Calculated properties

Formula & System & Theory & Remark & Result \\
\hline
InGaZnO$_{4}$ in the amorphous phase & O atom (neighbours Zn at 1.93 Å (which has 4 O), In at 2.13 Å (5 O), In at 2.13 Å (5 O), Zn at 2.40 Å (6 O); 2.49 Å from the defect) at an O vacancy holding two H (charge +1; as two H on metals; the missing O was bonded to 1 Ga and 3 Zn; nearest metals Zn at 1.8 Å, Zn at 1.9 Å, Zn at 2.6 Å, Ga at 3.1 Å and In at 3.4 Å) & HSE06 on r2SCAN geometries & a learned potential made the glass; the structure isn't a minimum in HSE06; this form is never the stable one in HSE06 & isotropic ¹⁷O hyperfine coupling -15.9 MHz; principal ¹⁷O hyperfine value (smallest in size) 2.6 MHz; principal ¹⁷O hyperfine value (middle in size) 2.9 MHz; principal ¹⁷O hyperfine value (largest in size) -53.3 MHz \\
polar orthorhombic (Pca21) ZrO2 with Sc on 3.12% of the cation sites and Ta on 3.12% of the cation sites & stress-free, one quasi-random Zr30ScTaO64 cell, single domain, axis 1 the long one and 3 along the polarization as counted from fluorite & HSE & not checked against measurements & piezoelectric constant e33 -1.42 C/m²; piezoelectric constant e31 -2.14 C/m²; piezoelectric constant e32 -1.81 C/m²; piezoelectric constant e15 -0.35 C/m²; piezoelectric constant e24 0.64 C/m² \\
polar orthorhombic (space group No. 29) Hf$_{0.5}$Zr$_{0.5}$O$_{2}$ co-substituted with Al (6.25% of cation sites) and Ga (6.25% of cation sites) plus compensating O-site vacancies (3.12% of O sites) & stress-free, one quasi-random Hf14Zr14Al2Ga2O62 cell & HSE & not checked against measurements; the polar phase is strongly distorted & mean optical permittivity 4.36 \\
R-type WS$_{2}$ homobilayer switching from AbA BcB to AbA CaC stacking by interlayer sliding & at -2% biaxial strain, sites lettered from the bottom, anions in capitals & LDA & not checked against measurements & lattice constant (fixed at the lone layer's with this strain) 3.068 Å; change in the electrostatic potential step (vacuum above minus below) 140.8 mV; switchable 2D polarization (half the magnitude of the change in the vertical dipole per area) 0.623 pC/m; sliding barrier 16.07 meV per unit cell; sliding barrier per area 1.971 meV/Å²; peak interlayer shear stress 572 MPa \\
H$_{3}$PO$_{4}$-mediated hydrolytic Ge–Ge scission of GeH$_{2}$(GeH$_{3}$)-GeH$_{3}$, a cluster model for germanium, in water & 3 further explicit waters, etchant at 1 mol/L, direct path with no adduct & PBE0-D3(BJ)/SMD//B3LYP-D4 & this method missed its lab check; in ωB97M-V/SMD it lies below a neighboring minimum, so is no barrier from that side & Gibbs energy of the second transition state relative to the separated reactants (H transfer, 25 °C) 153.1 kJ/mol \\
H-terminated Ge(111) (one H per surface Ge atom) & etch step (*Ge)3GeF + HF(g) → (*Ge)2GeF2 + *GeH (HF breaking the Ge-Ge back bond), 1.25 nm² cell & HSE06-D3(BJ)//r2SCAN+rVV10 & r2SCAN+rVV10 missed its lab check on barriers & activation barrier (from the adsorbed state) 2.17 eV; transition-state energy (relative to the separated reactants) 1.77 eV; reverse barrier 1.31 eV \\
the reaction Rh(CH2CHCH2)2* → Rh(CH2CHCH2)(CH2CHCH)* + H* on Al/Rh-terminated RhAl(110) & - & harmonic transition-state theory on rev-vdW-DF2 & this method missed its lab check on barriers & log10 of the forward rate constant in s⁻¹ (200 °C) 9.4; log10 of the forward rate constant in s⁻¹ (300 °C) 10.1; log10 of the forward rate constant in s⁻¹ (400 °C) 10.6; log10 of the backward rate constant in s⁻¹ (300 °C, per site at unit coverages) 4.7 \\
amorphous SiO$_{2}$ bearing 4.1 OH groups per square nanometer & C atom (in a molecule with no bond to the surface; bonded to 3 H and Si; one of 2 alike) of intact adsorbed SiMe2(NMe2)2, coverage 0.69 per nm² & PBEsol ΔSCF on r2SCAN+rVV10 geometries & not checked against measurements; one small patch, and a learned potential made the glass; the surface is metastable, as it has a lower form & core-level C 1s binding-energy shift (relative to C bonded to 3 H and Si in gaseous SiMe2(NMe2)2) 0.69 eV \\
the gas-phase dissociative electron attachment e⁻ + CuF(NH2) → CuF + NH2⁻ & - & r2SCAN-D4//ωB97X-D3(BJ) & not checked against measurements; the double hybrid and the other functionals disagree & thermochemical threshold energy at 0 K 2.56 eV \\
bcc Mo(110) / 7.1 F atoms per nm² / bcc W(110) junction & listed from the bottom up, strained by up to 0.3%, close-packed rows parallel & LAK + Landauer transport & the same calculation in r2SCAN missed its lab check on sharp joins of pure metals; an idealized interface & specific resistance 1.47 fΩ m²; mean electron reflection probability (incident from the lower Mo) 65.9 %; mean electron reflection probability (incident from the upper W) 45.7 %; Landauer conductance per area 0.3802 ×10¹⁵ S/m² \\
amorphous HfO$_{2}$ surface bearing 6.7 OH groups per nm² & inhibitor layer of diethyl sulfide (bound by Et2S → Et2S*), 1.19 nm² cell, 0.8 molecules per nm² & r2SCAN+rVV10 & one patch of a glass that a learned potential made; this layer may not form & fraction of the surface covered by the molecules' van der Waals spheres 0.28; diameter of the widest opening 7.8 Å; mean height of the molecules' top atoms above the surface 1.8 Å \\
5-layer stack of BN in Ab Bc Ca Bc Cb stacking & sites lettered from the bottom, anions in capitals & LDA & not checked against measurements; the LDA lacks long-range dispersion & interlayer binding energy (per interface) 10.22 meV/Å² \\
gas-phase ion-pair formation e⁻ + ZnH(OtBu) → ZnH⁻ + OtBu⁺ (rearranged) + e⁻ & - & r2SCAN-D4//ωB97X-D3(BJ) & not checked against measurements & thermochemical threshold energy at 0 K 8.84 eV \\
gas-phase reaction Ta(OMe)5 → TaH(OMe)4 + HCHO & - & CCSD(T)//PBE0-D3(BJ) & not checked against measurements & reaction enthalpy at 298 K 217.3 kJ/mol \\
the reaction N2H4* + F* → NH2NH* + HF* on W(110) & - & harmonic transition-state theory on r2SCAN+rVV10//rev-vdW-DF2 & the same calculation in rev-vdW-DF2 missed its lab check on barriers; a lower minimum lies just before the saddle & log10 of the forward rate constant in s⁻¹ (200 °C, per site at unit coverages) 4.7; log10 of the forward rate constant in s⁻¹ (300 °C, per site at unit coverages) 6.3; log10 of the forward rate constant in s⁻¹ (400 °C, per site at unit coverages) 7.4 \\
N on O's site in amorphous In-Zn oxide (In:Zn = 1:5) & at an O site originally bonded to Zn at 1.98 Å, Zn at 2.01 Å, In at 2.16 Å, In at 2.23 Å & HSE06 (relaxed in HSE06) & a learned potential made the glass; not checked against measurements, and a related check on crystals missed; the RPA puts such levels lower in energy; one site in one model & transition level below conduction band (+1/-1) 0.73 eV \\